DFT results

Zr2MoSe3Te3 (P3m1); r²SCAN+rVV10; single-crystal elastic constant C33 40.24 GPa; single-crystal elastic constant C44 15.70 GPa; Poisson's ratio (Hill) 0.206
Zn3In2Se6 (R3); N12 (remark: doubtful: it includes the strain energy of another functional's geometry); formation enthalpy -0.55 eV atom⁻¹
ZrTiGe (P-62m); GGA-PBEsol; N(E) within ~0.2 eV of E_F 0.633 states/eV per atom; modulus of rigidity (Hill average) 83.89 GPa; Hill Young's modulus E_H 210.1 GPa; single-crystal elastic constant C11 254.8 GPa; single-crystal elastic constant C12 77.05 GPa; single-crystal elastic constant C13 104.3 GPa
Hf-Zr-Mo-Rh compound HfZrMoRh (P4mm); SevenNet-0 (machine-learned potential); atomic volume 18.3 Å³ per atom
NaLiGa2S4 (I-4); r²SCAN+D3(BJ); electron effective mass m* 0.35 m0
Ba2Zn2AsSbF2 (P4mm), -0.5% uniaxial strain along [100]; PBE0-1/3; computed VBM–CBM gap 1.69 eV
C2SiZr (Pmn2_1); r²SCAN; formation enthalpy -0.29 eV atom⁻¹
BGaInP3 (P6_3mc), (0001) in-plane biaxial strain of -2%; PET-OMAD-S (machine-learned potential); wavenumber of the lowest-lying optical phonon at the Brillouin zone centre (negative if imaginary) 36.88 cm⁻¹
LaGe2 (lanthanum germanide) (I4_1/amd), constrained to the LaSi2 lattice; MACE-MPA-0 (machine-learned potential) (remark: without LO-TO splitting); highest Γ-point phonon frequency 271 cm⁻¹
W-Mo-Ir-Pt compound W2Mo2Ir3Pt (Cmm2); LDA; N(E) within ~0.2 eV of E_F 0.527 states/eV per atom
CGe3 (Imm2); r²SCAN+SOC; atomic volume 17.2 Å³ per atom
3R-NbSe2 (R3m), +1% biaxial strain in the (0001) plane, other dimensions held; r²SCAN+D3(BJ); nearest-neighbor distance averaged over all atoms 2.606 Å; shortest Nb–X distance (X in the first shell) 2.604 Å; maximum distance from Nb to its first-shell neighbors 2.609 Å